First-principles data

| formula | symmetry | case | theory | result |
|---|---|---|---|---|
| MoCuO2 | R-3m, no. 166 | temperature: 300 | Boltzmann equation in PET-OMat, on a structure that the potential relaxed and DFT didn't | lattice thermal conductivity in its best direction at 300 K by the Boltzmann equation in a learned potential 24.57 W/(m K); lattice thermal conductivity in its worst direction at 300 K by the Boltzmann equation in a learned potential 20.74 W/(m K); ratio of the best direction's lattice thermal conductivity to the worst's at 300 K by the Boltzmann equation in a learned potential 1.18; mean lattice thermal conductivity with one isotope of each element at 300 K by the Boltzmann equation in a learned potential 23.35 W/(m K); share of the lattice thermal conductivity that is tunnelling between modes at 300 K by the Boltzmann equation in a learned potential 0.31 %; share of the heat-carrying phonons' scattering that is by four-phonon collisions at 300 K by the Boltzmann equation in a learned potential 14.7 % |
| Co3Mn7O11 | P21 | temperature: 300 | Boltzmann equation in PET-OMat, on a structure that the potential relaxed and DFT didn't | lattice thermal conductivity in its best direction at 300 K by the Boltzmann equation in a learned potential 3.17 W/(m K); lattice thermal conductivity in its worst direction at 300 K by the Boltzmann equation in a learned potential 2.12 W/(m K); ratio of the best direction's lattice thermal conductivity to the worst's at 300 K by the Boltzmann equation in a learned potential 1.50; mean width of the phonons, as a share of their frequency, at 300 K by the Boltzmann equation in a learned potential 3.19 %; share of the lattice thermal conductivity that is tunnelling between modes at 300 K by the Boltzmann equation in a learned potential 24.55 %; share of the heat-carrying phonons' scattering that is by four-phonon collisions at 300 K by the Boltzmann equation in a learned potential 11.1 % |